Computed values

NpMg5N5 in C2/m, No. 12
functional: r2SCAN shifted to the HSE06 gap
refractive index at long wavelengths: 2.82
electronic permittivity: 7.93
refractive index at 589 nm: 2.67
birefringence at long wavelengths: 0.225
birefringence at 589 nm: 0.372
onset of direct absorption at 1 per μm: 1.37 eV

AlYSrS4 in P2_1/m, No. 11
functional: r2SCAN shifted to the HSE06 gap
refractive index at long wavelengths: 2.24
electronic permittivity: 5.03
refractive index at 589 nm: 2.34
birefringence at long wavelengths: 0.060
birefringence at 589 nm: 0.058
Abbe number: 18

In4Bi2S9 in P2_1/m, No. 11
functional: r2SCAN shifted to the HSE06 gap + SOC
refractive index at long wavelengths: 2.89
electronic permittivity: 8.37
refractive index at 589 nm: 3.32
birefringence at long wavelengths: 0.119
birefringence at 589 nm: 0.175
onset of direct absorption at 1 per μm: 2.28 eV

IrCuAcO5 in P-1, No. 2
functional: r2SCAN shifted to the HSE06 gap
refractive index at long wavelengths: 2.93
electronic permittivity: 8.57
refractive index at 589 nm: 3.05
birefringence at long wavelengths: 0.626
birefringence at 589 nm: 1.240
onset of direct absorption at 1 per μm: 1.50 eV

SnCuLaS3 in Cmcm, No. 63
functional: r2SCAN shifted to the HSE06 gap
refractive index at long wavelengths: 2.94
electronic permittivity: 8.63
refractive index at 589 nm: 3.36
birefringence at long wavelengths: 0.262
birefringence at 589 nm: 0.406
onset of direct absorption at 1 per μm: 2.26 eV

Ac2PmK3S6 in C2/m, No. 12
functional: r2SCAN+rVV10 shifted to the HSE06 gap
refractive index at long wavelengths: 2.10
electronic permittivity: 4.43
refractive index at 589 nm: 2.20
birefringence at long wavelengths: 0.103
birefringence at 589 nm: 0.126
Abbe number: 16

RbB3O5 in C2/c, No. 15
functional: r2SCAN shifted to the HSE06 gap
refractive index at long wavelengths: 1.60
electronic permittivity: 2.56
refractive index at 589 nm: 1.61
birefringence at long wavelengths: 0.066
birefringence at 589 nm: 0.067
Abbe number: 93

RuCoSr3O6 in C2/c, No. 15
functional: r2SCAN+U shifted to the HSE06 gap
refractive index at long wavelengths: 2.10
electronic permittivity: 4.41
refractive index at 589 nm: 2.24
birefringence at long wavelengths: 0.141
birefringence at 589 nm: 0.250
onset of direct absorption at 1 per μm: 2.25 eV

UOAt in P4/nmm, No. 129
functional: r2SCAN+rVV10 shifted to the HSE06 gap
refractive index at long wavelengths: 2.59
electronic permittivity: 6.69
refractive index at 589 nm: 2.86
birefringence at long wavelengths: 0.263
birefringence at 589 nm: 0.045
onset of direct absorption at 1 per μm: 1.65 eV

PuP2H8Cl6 in Fm-3m
functional: r2SCAN+rVV10 shifted to the HSE06 gap
refractive index at long wavelengths: 1.73
electronic permittivity: 2.99
refractive index at 589 nm: 1.76
Abbe number: 36
onset of direct absorption at 1 per μm: 3.78 eV
calculated onset above band gap: 0.58 eV

NaLa2GaS5 in Cmc21
functional: r2SCAN shifted to the HSE06 gap
refractive index at long wavelengths: 2.47
electronic permittivity: 6.12
refractive index at 589 nm: 2.64
birefringence at long wavelengths: 0.078
birefringence at 589 nm: 0.070
onset of direct absorption at 1 per μm: 2.55 eV

YAt2Br in C2/m, No. 12
functional: r2SCAN+rVV10 shifted to the HSE06 gap
refractive index at long wavelengths: 2.11
electronic permittivity: 4.44
refractive index at 589 nm: 2.21
birefringence at long wavelengths: 0.098
birefringence at 589 nm: 0.127
Abbe number: 14

ZnCdO2 in Pc, No. 7
functional: r2SCAN shifted to the HSE06 gap
refractive index at long wavelengths: 2.20
electronic permittivity: 4.84
refractive index at 589 nm: 2.35
birefringence at long wavelengths: 0.017
birefringence at 589 nm: 0.223
onset of direct absorption at 1 per μm: 1.51 eV

Be2TlK3F8 in P-3m1, No. 164
functional: r2SCAN shifted to the HSE06 gap
refractive index at long wavelengths: 1.47
electronic permittivity: 2.15
refractive index at 589 nm: 1.48
birefringence at long wavelengths: 0.005
birefringence at 589 nm: 0.002
Abbe number: 48

V2CuAgO6 in C2/c, No. 15
functional: r2SCAN shifted to the HSE06 gap
refractive index at long wavelengths: 2.48
electronic permittivity: 6.13
refractive index at 589 nm: 3.15
birefringence at long wavelengths: 0.414
birefringence at 589 nm: 0.913
onset of direct absorption at 1 per μm: 2.05 eV

Ag2Ba2S3 in C2/m, No. 12
functional: r2SCAN+rVV10 shifted to the HSE06 gap
refractive index at long wavelengths: 2.46
electronic permittivity: 6.06
refractive index at 589 nm: 2.68
birefringence at long wavelengths: 0.089
birefringence at 589 nm: 0.083
onset of direct absorption at 1 per μm: 2.33 eV

Mn6O7F5 in P1
functional: r2SCAN+U shifted to the HSE06 gap
refractive index at long wavelengths: 2.55
electronic permittivity: 6.51
refractive index at 589 nm: 2.39
birefringence at long wavelengths: 0.193
birefringence at 589 nm: 0.712
onset of direct absorption at 1 per μm: 1.46 eV

AcNaPo2 in R-3m, No. 166
functional: r2SCAN+rVV10 shifted to the HSE06 gap
refractive index at long wavelengths: 2.73
electronic permittivity: 7.43
refractive index at 589 nm: 3.24
birefringence at long wavelengths: 0.113
birefringence at 589 nm: 0.193
onset of direct absorption at 1 per μm: 2.39 eV

K2NH5 in Cm, No. 8
functional: r2SCAN+rVV10 shifted to the HSE06 gap
refractive index at long wavelengths: 1.57
electronic permittivity: 2.47
refractive index at 589 nm: 1.61
birefringence at long wavelengths: 0.053
birefringence at 589 nm: 0.062
Abbe number: 22

SnRb2O3 in Cmcm, No. 63
functional: r2SCAN shifted to the HSE06 gap
refractive index at long wavelengths: 1.74
electronic permittivity: 3.01
refractive index at 589 nm: 1.77
birefringence at long wavelengths: 0.016
birefringence at 589 nm: 0.020
Abbe number: 32

Ti3Mg2O8 in P6_3mc, No. 186
functional: r2SCAN shifted to the HSE06 gap
refractive index at long wavelengths: 2.10
electronic permittivity: 4.39
refractive index at 589 nm: 2.16
birefringence at long wavelengths: 0.229
birefringence at 589 nm: 0.256
Abbe number: 24

Np3Li2NaS6 in C2/m, No. 12
functional: r2SCAN shifted to the HSE06 gap
refractive index at long wavelengths: 2.75
electronic permittivity: 7.58
refractive index at 589 nm: 2.71
birefringence at long wavelengths: 0.708
birefringence at 589 nm: 0.474
onset of direct absorption at 1 per μm: 1.18 eV

Ag3PO4 in C2/c, No. 15
functional: r2SCAN shifted to the HSE06 gap
refractive index at long wavelengths: 2.01
electronic permittivity: 4.06
refractive index at 589 nm: 2.10
birefringence at long wavelengths: 0.035
birefringence at 589 nm: 0.049
onset of direct absorption at 1 per μm: 2.76 eV
measured: Ag3PO4 (cubic, H2_1 type): refractive index = 1.975 (at 589 nm)

AgB3F12 in R3c, No. 161
functional: r2SCAN shifted to the HSE06 gap
refractive index at long wavelengths: 1.78
electronic permittivity: 3.16
refractive index at 589 nm: 2.30
birefringence at long wavelengths: 0.036
birefringence at 589 nm: 0.209
onset of direct absorption at 1 per μm: 1.69 eV

NaYCd2O4 in I4/mmm
functional: r2SCAN shifted to the HSE06 gap
refractive index at long wavelengths: 2.04
electronic permittivity: 4.16
refractive index at 589 nm: 2.11
birefringence at long wavelengths: 0.022
birefringence at 589 nm: 0.029
onset of direct absorption at 1 per μm: 2.95 eV

AlFeSrO4 in I-4, No. 82
functional: r2SCAN+U shifted to the HSE06 gap
refractive index at long wavelengths: 1.74
electronic permittivity: 3.03
refractive index at 589 nm: 1.77
birefringence at long wavelengths: 0.065
birefringence at 589 nm: 0.072
Abbe number: 31

FeLi5F8 in Cmmm, No. 65
functional: r2SCAN+U shifted to the HSE06 gap
refractive index at long wavelengths: 1.44
electronic permittivity: 2.06
refractive index at 589 nm: 1.45
birefringence at long wavelengths: 0.023
birefringence at 589 nm: 0.024
Abbe number: 61

Sr2BaF7 in C2/m, No. 12
functional: r2SCAN shifted to the HSE06 gap
refractive index at long wavelengths: 1.63
electronic permittivity: 2.66
refractive index at 589 nm: 1.80
birefringence at long wavelengths: 0.476
birefringence at 589 nm: 0.872
onset of direct absorption at 1 per μm: 2.82 eV

CaZnSi2N4 in I-4
functional: r2SCAN shifted to the HSE06 gap
refractive index at long wavelengths: 2.14
electronic permittivity: 4.57
refractive index at 589 nm: 2.19
birefringence at long wavelengths: 0.038
birefringence at 589 nm: 0.038
Abbe number: 33

PtNaIO6 in P-31c, No. 163
functional: r2SCAN shifted to the HSE06 gap
refractive index at long wavelengths: 2.06
electronic permittivity: 4.26
refractive index at 589 nm: 2.13
birefringence at long wavelengths: 0.265
birefringence at 589 nm: 0.305
Abbe number: 22

HgSrCl6 in P-1, No. 2
functional: r2SCAN+rVV10 shifted to the HSE06 gap
refractive index at long wavelengths: 2.00
electronic permittivity: 3.99
refractive index at 589 nm: 2.13
birefringence at long wavelengths: 0.740
birefringence at 589 nm: 0.996
onset of direct absorption at 1 per μm: 3.24 eV

Rh2Ra3H12 in P-3m1, No. 164
functional: r2SCAN shifted to the HSE06 gap
refractive index at long wavelengths: 2.00
electronic permittivity: 3.99
refractive index at 589 nm: 2.06
birefringence at long wavelengths: 0.007
birefringence at 589 nm: 0.006
Abbe number: 23